Simulation summary

SSeSn (space group Cm), +1% biaxial strain in the (001) plane by PBE+D3(BJ) → effective mass of electrons 0.33 m_0
L21 AlFe₂V by TPSS → cell volume per atom 11.3 Å^3/atom